{"compound": "alpha-quartz germanium dioxide", "system": "substitutional Hf impurity at the Ge site", "method": "r2SCAN with HSE06 band edges + a polaron self-interaction correction", "remark": "spin-orbit coupling matters here, and is left out; less sure for a partly filled d or f shell; the host's gap may be too narrow", "(+/0) defect level above the top of the valence band [eV]": 1.01, "(+/0) defect level below the bottom of the conduction band [eV]": 4.47}
{"compound": "gaseous tBuNHNH2⁺", "system": "doublet, cation of: tert-butylhydrazine", "method": "ωB97X-D3(BJ)", "Hirshfeld (stockholder) charge of each CH3 group [e]": 0.10, "Hirshfeld charge q of the C atom without C–H bonds [e]": 0.05, "Hirshfeld fragment charge q(NH) [e]": 0.25, "Hirshfeld fragment charge q(NH2) [e]": 0.40, "lowest spin population on any one CH3 group from Hirshfeld analysis": 0.01, "highest Hirshfeld spin population on one CH3 group": 0.04}
{"compound": "a 3-atom Cu cluster on bare WC(0001), ending in W", "system": "unreacted with the surface", "method": "r2SCAN+rVV10", "remark": "this method missed its lab check; the heaped form may be barely stable, or a saddle", "energy of the heaped or upright form less the flat-lying form [eV]": 1.71}
{"compound": "amorphous indium gallium zinc oxide with an atomic ratio of In:Ga:Zn = 3:1:2", "system": "O atom (bonded to 2 In and 1 Ga; 3.46 Å from the defect) at an O vacancy (charge 0; the missing O was bonded to 1 In, 1 Ga and 2 Zn; nearest metals Ga at 1.7 Å, In at 1.9 Å, Zn at 2.4 Å, Zn at 2.9 Å and Zn at 2.9 Å)", "method": "LAK on r2SCAN geometries", "remark": "such values missed their lab check; a learned potential made the glass; includes a lasting rearrangement of the glass", "¹⁷O quadrupolar coupling constant C_Q [MHz]": 4.33}
{"compound": "amorphous indium gallium oxide with an atomic In:Ga ratio of 2:1", "system": "In atom (with a share of the trapped electrons; neighbours O at 2.05, 2.14, 2.18 and 2.20 Å; nearest metal In at 2.78 Å; 4.86 Å from the defect) at interstitial H (charge -1; as a hydroxyl; nearest metals Ga at 2.4 Å, In at 2.5 Å, Ga at 2.6 Å, In at 2.6 Å and In at 2.7 Å)", "method": "DFT-r2SCAN", "remark": "not checked against measurements; a learned potential made the glass; metals trap two of the electrons, and in HSE06 such forms are almost never as stable as charge +1; without the cell's charged background, about 0.2 eV higher per unit of positive charge; with the core hole its sign may differ", "In 1s binding energy shift in the initial-state approximation, relative to the In mean in the pristine film [eV]": -0.14, "initial-state ΔBE(In 1s) vs. the same atom without the defect [eV]": 0.18}
{"compound": "Cu", "space_group": "Fm-3m", "system": "Ag on Cu's site", "method": "DFT-PBEsol", "remark": "this method missed its lab check", "elastic dipole P, with P_ij = P δ_ij (positive for expansion of the host) [eV]": 6.1}
{"compound": "an O vacancy near the interface of SiO2 on Si(001) (model 2)", "system": "3.9 Å into the amorphous SiO2 from interface 1, at a site bonded to 2 Si", "method": "TASK", "remark": "one site in one model; shallow levels aren't counted", "single stable charge state over the full range of E_F in the Si gap [e]": 0.00}
{"compound": "TaN", "space_group": "P-62m", "system": "interstitial F, under 1 bar of F2, if no compound forms", "method": "r2SCAN+rVV10 on rescaled r2SCAN geometries", "remark": "not checked against measurements; beyond the dilute limit, so only a formal value", "log10 of the equilibrium concentration of dissolved F in atoms per host atom at 100 °C": 11.4, "log10 of the equilibrium concentration of dissolved F in atoms per host atom at 400 °C": 4.1, "log10 of the equilibrium concentration of dissolved F in atoms per host atom at 800 °C": 0.7}
{"compound": "hydroxylated bixbyite In2O3(111), with 3.4 bridging OH per nm²", "system": "reaction OH* + EtSH → SEt* + H2O (surface group's replacement), 1.78 nm² cell", "method": "rev-vdW-DF2//r2SCAN+rVV10", "remark": "not checked against measurements; a barrierless path may exist; a higher saddle may lie on the way; the saddle covers only a later part of the step", "E_a from the start of the path [eV]": 0.24, "ΔE‡ measured from the infinitely separated reactants [eV]": -0.85, "reverse activation energy from the adsorbed products [eV]": 0.53, "max(E_j − E_i) over all states i and later states j of the reaction path, including the desorbed state [eV]": 0.74}
{"compound": "TiN(111) with a full monolayer of O at the next-layer N lattice sites and 1/3 ML H bonded to O", "system": "reaction O-H* + hexyne → O-(hexyne·H)* (hexyne = 3-hexyne), in-plane cell area 0.93 nm²", "method": "rev-vdW-DF2//r2SCAN+rVV10", "remark": "r2SCAN+rVV10 missed its lab check on barriers; a higher saddle may lie on the way; its electronic state is in doubt", "energy barrier with respect to the adsorbed state [eV]": 0.92, "transition-state level, with the zero of energy at the separated reactants [eV]": 0.12}
{"compound": "single Mo atom adsorbed on a pseudomorphic Ta bilayer on W(110)", "method": "RPBE", "remark": "the same calculation in r2SCAN+rVV10 missed its lab check on metal adatoms; the added element's arrangement is assumed", "adsorption energy referenced to the isolated gas-phase atom (negative if bound) [eV]": -4.297}
{"compound": "gallium arsenide (GaAs)", "system": "substitutional Cl impurity at the As site, charge +1, spin 1/2, about C3v symmetry, nucleus: Ga with 4 As at 2.45 Å, 4.0 Å from the atom with the most spin, mean of 3 alike", "method": "DFT-HSE06", "remark": "this charge is never the stable one", "site spin magnetisation (Voronoi-cell integration) [electrons]": 0.029, "PAW-sphere s spin population of the atom [electrons]": 0.010, "local p-channel spin population (PAW-sphere projection) [electrons]": 0.010, "d contribution to the site's PAW-sphere spin magnetisation [electrons]": 0.004}
{"compound": "Mo(NH3)F2* dissociation to MoF2* + NH3* on β-Mo2N(001) (Mo/N termination)", "method": "harmonic transition-state theory on optB88-vdW//rev-vdW-DF2", "remark": "the same calculation in rev-vdW-DF2 missed its lab check on barriers; the program warned about an electronic state", "log10 of the reverse rate constant in s⁻¹ at 300 °C, per site at unit coverages": 6.2}
{"compound": "gaseous SnCl3(OEt)", "system": "name: trichloro(ethoxo)tin", "method": "ωB97X-D3(BJ)", "Sn Hirshfeld charge [e]": 0.63, "Hirshfeld partial charge on each chlorine atom [e]": -0.15, "net charge on the OC2H5 ligand from Hirshfeld population analysis [e]": -0.17}
{"compound": "β-gallium oxide", "space_group": "C2/m, No. 12", "system": "substitutional Mg impurity at the Ga site, charge 0, spin 1/2, on the Ga site with 6 O at a mean 2.00 Å, about C1 symmetry, nucleus: O with 2 Ga at 1.81 to 1.82 Å and 1 Mg at 1.98 Å, 2.86 Å from the atom with the most spin", "method": "PBEsol on HSE06 geometries", "isotropic hyperfine interaction with the oxygen-17 nucleus [MHz]": -6.80, "¹⁷O dipolar hyperfine coupling T (A∥ = a_iso + 2T) [MHz]": -15.1, "¹⁷O nuclear quadrupole coupling e²Qq/h [MHz]": 4.15, "site spin magnetisation (Voronoi-cell integration) [electrons]": 0.097}
{"compound": "Si–N bond cleavage by F⁻ in the silicon nitride cluster model Si(NHSiH3)(OH)2-NHSiH3 in aqueous solution", "system": "microsolvated by 3 extra waters, 1 mol/L etchant, associative route", "method": "PBE0-D3(BJ)/SMD//B3LYP-D4", "remark": "this method missed its lab check", "free energy of the pre-reaction complex with respect to the isolated reactants at 25 °C [kJ mol⁻¹]": 16.6, "free energy of the Si–F bond-forming transition state TS1 relative to the isolated reactants at 25 °C [kJ mol⁻¹]": 53.7, "G_rel of the 1st intermediate (adduct, T = 25 °C, referenced to separated reactants) [kJ mol⁻¹]": 36.3, "free energy of intermediate 2 (an adduct) with respect to the isolated reactants at 25 °C [kJ mol⁻¹]": 59.7, "ΔG‡ for Si-N cleavage with H transfer via TS3 measured from the separated reactants at 25 °C [kJ mol⁻¹]": 64.1, "Gibbs free energy of the product complex relative to the separated reactants at 25 °C [kJ mol⁻¹]": 2.2}